Calculated properties

| Crystal | System | Functional | Remark | Result |
|---|---|---|---|---|
| a-SiOₓ (x = 1.5, Si44O66 model) | one He atom, at one cell's bottleneck, in a ring of 7 Si and 7 O atoms, centred 2.3 Å from the nearest atom of the undisturbed glass, closest contact He to O 2.42 Å | r²SCAN on r²SCAN+rVV10 geometries | not checked against measurements; the glass is a bond-switching model | activation energy of permeability (peak of the lowest-barrier path across the glass, gas-phase reference) 0.21 eV; percolation barrier for diffusion through the glass, measured from the deepest site 0.22 eV |
| glassy ZrSiO4 | one triplet O2 molecule, at one cell's bottleneck, in a ring of 5 Zr, 4 Si and 9 O atoms, centred 2.01 Å from the nearest atom of the undisturbed glass, closest contact O to O 2.44 Å | PBE0-D3(BJ) on r²SCAN+rVV10 geometries | not checked against measurements; a learned potential made the glass; bonds of the glass change; the search can miss sites where the gas takes an electron or reacts | activation energy of permeability (peak of the lowest-barrier path across the glass, gas-phase reference) 1.22 eV; percolation barrier for diffusion through the glass, measured from the deepest site 1.03 eV |
| glassy SnO2 | one Kr atom, at one cell's bottleneck, in a ring of 6 Sn and 6 O atoms, centred 1.59 Å from the nearest atom of the undisturbed glass, closest contact Kr to O 2.48 Å | r²SCAN+rVV10 | not checked against measurements; a learned potential made the glass; bonds of the glass change; a lower path may be missing | activation energy of permeability (peak of the lowest-barrier path across the glass, gas-phase reference) 6.27 eV; percolation barrier for diffusion through the glass, measured from the deepest site 3.94 eV; ΔZPE (permeation barrier) 0.02 eV |
| glassy GeS2 | one CH4 molecule, at the migration bottleneck of one glass model, centred 2.28 Å from the nearest atom before gas insertion, tightest contact 2.67 Å from guest H to host S | r²SCAN+rVV10 | not checked against measurements; a learned potential made the glass; what the saddle joins is unconfirmed; the barrier is only a lower bound for its path; one of the path's saddles is unconfirmed, so the barrier may be too low | activation energy of permeability (peak of the lowest-barrier path across the glass, gas-phase reference) 0.77 eV; percolation barrier for diffusion through the glass, measured from the deepest site 1.06 eV; ΔZPE (permeation barrier) 0.07 eV |
| amorphous organosilicate dielectric (SiCOH) containing one -CH3 group per silicon atom (simulated as Si22C22O33H66) | one Kr atom, at the migration bottleneck of one glass model, centred 1.68 Å from the nearest atom before gas insertion, tightest contact 2.78 Å from guest Kr to host H | rev-vdW-DF2 on r²SCAN+rVV10 geometries | not checked against measurements; the glass is a bond-switching model; what the saddle joins is unconfirmed; the top is approximate, as no saddle converged | activation energy of permeability (peak of the lowest-barrier path across the glass, gas-phase reference) 0.46 eV; percolation barrier for diffusion through the glass, measured from the deepest site 0.72 eV |
| amorphous hydrogenated silicon carbonitride (a-SiCN:H) containing 21 at.% hydrogen (Si46N32C26H28 model) | one Ar atom, at one cell's bottleneck, in a ring of 10 Si, 6 C and 4 N atoms, centred 1.69 Å from the nearest atom of the undisturbed glass, closest contact Ar to H 2.24 Å | PBE0-D3(BJ) on r²SCAN+rVV10 geometries | not checked against measurements; the glass is a bond-switching model | activation energy of permeability (peak of the lowest-barrier path across the glass, gas-phase reference) 0.78 eV; percolation barrier for diffusion through the glass, measured from the deepest site 0.94 eV |
| glassy InGaZnO4 | one Ar atom, at one cell's bottleneck, in a ring of 1 Ga, 2 In, 2 Zn and 5 O atoms, centred 1.79 Å from the nearest atom of the undisturbed glass, closest contact Ar to In 2.54 Å | r²SCAN on r²SCAN+rVV10 geometries | not checked against measurements; a learned potential made the glass; bonds of the glass change; one of the path's saddles is unconfirmed, so the barrier may be too low; a lower path may be missing | activation energy of permeability (peak of the lowest-barrier path across the glass, gas-phase reference) 4.44 eV; percolation barrier for diffusion through the glass, measured from the deepest site 2.86 eV |
| amorphous hydrogenated silicon carbonitride (a-SiCN:H) containing 39 at.% hydrogen (Si36N22C28H54 model) | one CO2 molecule, at one cell's bottleneck, in a ring of 14 Si, 8 C and 6 N atoms, centred 1.98 Å from the nearest atom of the undisturbed glass, closest contact O to H 2.27 Å | PBE0-D3(BJ) on r²SCAN+rVV10 geometries | not checked against measurements; the glass is a bond-switching model; for the intact gas, which may also react with the glass | activation energy of permeability (peak of the lowest-barrier path across the glass, gas-phase reference) 0.22 eV; percolation barrier for diffusion through the glass, measured from the deepest site 0.65 eV |
| glassy In2O3 | one H2 molecule, at one cell's bottleneck, in a ring of 4 In and 4 O atoms, centred 1.81 Å from the nearest atom of the undisturbed glass, closest contact H to O 1.89 Å | r²SCAN on r²SCAN+rVV10 geometries | not checked against measurements; a learned potential made the glass; bonds of the glass change; for the intact gas, which may also react with the glass | activation energy of permeability (peak of the lowest-barrier path across the glass, gas-phase reference) 1.71 eV; percolation barrier for diffusion through the glass, measured from the deepest site 1.00 eV |
| glassy GeSe2 | one Xe atom, at the migration bottleneck of one glass model, centred 2.23 Å from the nearest atom before gas insertion, tightest contact 3.33 Å from guest Xe to host Se | r²SCAN+rVV10 | not checked against measurements; a learned potential made the glass; what the saddle joins is unconfirmed; counted from a lower form of the glass; the top is approximate, as no saddle converged | activation energy of permeability (peak of the lowest-barrier path across the glass, gas-phase reference) 1.66 eV; percolation barrier for diffusion through the glass, measured from the deepest site 1.81 eV; ΔZPE (permeation barrier) 0.01 eV |
| amorphous MgSiO3 | one H2O molecule, at one cell's bottleneck, centred 1.51 Å from the nearest atom of the undisturbed glass, closest contact H to O 1.69 Å | r²SCAN+rVV10 | not checked against measurements; a learned potential made the glass; for the intact gas, which may also react with the glass; the gas reacts beyond the saddle; one of the path's saddles is unconfirmed, so the barrier may be too low; a lower path may be missing; the top is approximate, as no saddle converged | activation energy of permeability (peak of the lowest-barrier path across the glass, gas-phase reference) 1.52 eV; percolation barrier for diffusion through the glass, measured from the deepest site 3.09 eV; ΔZPE (permeation barrier) 0.14 eV |
| glassy GeSe | one H2O molecule, at the migration bottleneck of one glass model, centred 2.07 Å from the nearest atom before gas insertion, tightest contact 2.00 Å from guest H to host Se | r²SCAN+rVV10 | not checked against measurements; a learned potential made the glass; bonds of the glass change; what the saddle joins is unconfirmed; the barrier is only a lower bound for its path; a lower path may be missing | activation energy of permeability (peak of the lowest-barrier path across the glass, gas-phase reference) 0.92 eV; percolation barrier for diffusion through the glass, measured from the deepest site 1.41 eV; ΔZPE (permeation barrier) 0.05 eV |
| glassy Al3O3N | one triplet O2 molecule, at the migration bottleneck of one glass model, centred 1.4 Å from the nearest atom before gas insertion, tightest contact 1.93 Å from guest O to host Al | PBE0-D3(BJ) on r²SCAN+rVV10 geometries | not checked against measurements; a learned potential made the glass; bonds of the glass change; the search can miss sites where the gas takes an electron or reacts; for the intact gas, which may also react with the glass; the gas reacts beyond the saddle; the gas is partly an ion, which semilocal DFT favours; some of the gas's spin passes to the glass; a lower path may be missing | activation energy of permeability (peak of the lowest-barrier path across the glass, gas-phase reference) 5.31 eV; percolation barrier for diffusion through the glass, measured from the deepest site 3.64 eV |
| glassy Y2Si2O7 | one H2 molecule, at one cell's bottleneck, in a ring of 3 Y and 3 O atoms, centred 1.86 Å from the nearest atom of the undisturbed glass, closest contact H to O 1.86 Å | PBE0-D3(BJ) on r²SCAN+rVV10 geometries | not checked against measurements; a learned potential made the glass; bonds of the glass change; a lower path may be missing | activation energy of permeability (peak of the lowest-barrier path across the glass, gas-phase reference) 1.24 eV; percolation barrier for diffusion through the glass, measured from the deepest site 1.35 eV |
| glassy As2Se3 | one triplet O2 molecule | r²SCAN+rVV10 | not checked against measurements; a learned potential made the glass; the search can miss sites where the gas takes an electron or reacts; in some cells a lower path may be missing, or the top is approximate, as no saddle converged, or what the saddle joins is unconfirmed, or the barrier is only a lower bound for its path, or one of the path's saddles is unconfirmed, so the barrier may be too low | median of ETS − E_gas for permeation over 5 cells (TS: highest point of the easiest path through the glass, gas: free-gas reference state) 0.67 eV; gas permeation activation barrier with zero-point vibrational energy (free gas to the highest point on the easiest path through the amorphous matrix, median for 5 cells) 0.69 eV; diffusion energy barrier ΔE_diff (top of the easiest pathway through the glass, with the lowest-energy site as zero), median value for 5 cells 0.85 eV; ZPE-corrected diffusion barrier (highest point on the lowest-barrier path through the glass, relative to the most stable site, median of 5 cells) 0.85 eV |
| amorphous SiO2 with one OH group to six Si (modelled as Si36O75H6) | one Cl2 molecule | rev-vdW-DF2 on r²SCAN+rVV10 geometries | not checked against measurements; the glass is a bond-switching model; in some cells a lower path may be missing, or counted from a lower form of the glass | median of ETS − E_gas for permeation over 5 cells (TS: highest point of the easiest path through the glass, gas: free-gas reference state) 1.35 eV; diffusion energy barrier ΔE_diff (top of the easiest pathway through the glass, with the lowest-energy site as zero), median value for 5 cells 1.90 eV |